Simulation summary

a shorted capacitor of polar (Pca21) Hf0.5Zr0.5O2 (001) between Ti-ended TiN(111) electrodes, 8 cation planes thick, ordered alloy, rock-salt TiN strained to fit the film, single domain, polarization counted from cubic fluorite, with Ga in place of all the outermost cations and 1/2 O removed for each outermost cation at its top interface, polarized toward the top interface, at the interface that the polarization points toward; r²SCAN+rVV10 (remark: not checked against measurements; an interface reacted); areal density of contacts from the film's O to the electrode's Ti: 11.4 per nm²; shortest length of contacts from the film's O to the electrode's Ti: 1.97 Å; mean length of contacts from the film's O to the electrode's Ti: 2.01 Å; areal density of contacts from the film's Ga to the electrode's Ti: 22.7 per nm²; shortest length of contacts from the film's Ga to the electrode's Ti: 2.59 Å; mean length of contacts from the film's Ga to the electrode's Ti: 2.94 Å
a shorted capacitor of polar (Pca21) HfO2 (001) between Ti-ended TiC(111) electrodes, 8 cation planes thick, rock-salt TiC strained to fit the film, abrupt single-domain model, polarization counted from cubic fluorite, at the interface that the polarization points away from; r²SCAN+rVV10 (remark: not checked against measurements; the film became distorted at an interface); areal density of contacts from the film's O to the electrode's Ti: 22.9 per nm²; shortest length of contacts from the film's O to the electrode's Ti: 2.08 Å; mean length of contacts from the film's O to the electrode's Ti: 2.19 Å; areal density of contacts from the film's Hf to the electrode's Ti: 26.7 per nm²; shortest length of contacts from the film's Hf to the electrode's Ti: 2.97 Å; mean length of contacts from the film's Hf to the electrode's Ti: 3.46 Å